Computed values

According to DFT (r2SCAN), the thallium manganese vanadium selenide Tl3Mn2VSe6 (space group C2/m) has a bandgap calculated with spin–orbit coupling (SOC) of 0.00 eV.
According to DFT (r2SCAN), ordered ScSb0.5As0.25P0.25 (space group P2/m) has a bandgap calculated with spin–orbit coupling (SOC) of 0.00 eV.
At the DFT (r2SCAN) level, intermetallic Ba2AgZnSn2 (space group P-6m2) shows a bandgap calculated with spin–orbit coupling (SOC) of 0.00 eV.
According to DFT (r2SCAN), the scandium platinum arsenide Sc5Pt2As (space group I4/mcm) has a bandgap calculated with spin–orbit coupling (SOC) of 0.00 eV.
At the DFT (r2SCAN) level, intermetallic Hf3CoIr2 (space group Cmmm) shows a bandgap calculated with spin–orbit coupling (SOC) of 0.00 eV.
According to hybrid DFT (HSE06), BaTa12S16 (space group Cm) has a bandgap calculated with spin–orbit coupling (SOC) of 0.00 eV.
At the DFT (r2SCAN) level, intermetallic BaAg2Au (space group R-3m) shows a bandgap calculated with spin–orbit coupling (SOC) of 0.00 eV.
According to DFT (r2SCAN), HfTa2P (space group Cmcm) has a bandgap calculated with spin–orbit coupling (SOC) of 0.00 eV.
At the DFT (r2SCAN) level, Y2Ir5SnSi2 (space group P4/mbm) shows a bandgap calculated with spin–orbit coupling (SOC) of 0.00 eV.
At the DFT (r2SCAN) level, intermetallic La2Pt3 (space group Immm) shows a bandgap calculated with spin–orbit coupling (SOC) of 0.00 eV.
According to DFT (r2SCAN), Pt6CuAl5 (space group Immm) has a bandgap calculated with spin–orbit coupling (SOC) of 0.00 eV.
According to DFT (r2SCAN), the tantalum silicide TaSi (space group Immm) has a bandgap calculated with spin–orbit coupling (SOC) of 0.00 eV.
At the DFT (r2SCAN) level, MgPdAgAu (space group F-43m) shows a bandgap calculated with spin–orbit coupling (SOC) of 0.00 eV.
According to DFT (r2SCAN), intermetallic RuPt2Al3 (space group P4/mmm) has a bandgap calculated with spin–orbit coupling (SOC) of 0.00 eV.
At the hybrid DFT (HSE06) level, RaSr3Ti4O12 (space group P4/mmm) shows a bandgap calculated with spin–orbit coupling (SOC) of 3.19 eV.
At the DFT (r2SCAN) level, ordered Ta0.25Nb0.75Mo (space group Pmmm) shows a bandgap calculated with spin–orbit coupling (SOC) of 0.00 eV.
According to DFT (r2SCAN), intermetallic Hf2CuAl (space group P4/mmm) has a bandgap calculated with spin–orbit coupling (SOC) of 0.00 eV.
At the DFT (r2SCAN) level, DyCoSn (space group Pnma) (remark: 4f levels left out) shows a bandgap calculated with spin–orbit coupling (SOC) of 0.00 eV.
At the r²SCAN+rVV10 level, the palladium iridium telluride Pd2IrTe6 (space group P-31m) shows a bandgap calculated with spin–orbit coupling (SOC) of 0.00 eV.
At the hybrid DFT (HSE06) level, RaLiPo2 (space group P4/nmm) shows a bandgap calculated with spin–orbit coupling (SOC) of 0.00 eV.
At the r²SCAN+U level, the copper nickel plutonium oxide CuNiPuO6 (space group P42nm) shows a bandgap calculated with spin–orbit coupling (SOC) of 0.00 eV.
At the hybrid DFT (HSE06) level, intermetallic NaLiBaSn (space group F-43m) shows a bandgap calculated with spin–orbit coupling (SOC) of 0.00 eV.
At the DFT (r2SCAN) level, the sodium plutonium titanium selenide Na2PuTiSe4 (space group P2/m) shows a bandgap calculated with spin–orbit coupling (SOC) of 0.07 eV.
According to DFT (r2SCAN), intermetallic NbPtCu (space group P-6m2) has a bandgap calculated with spin–orbit coupling (SOC) of 0.00 eV.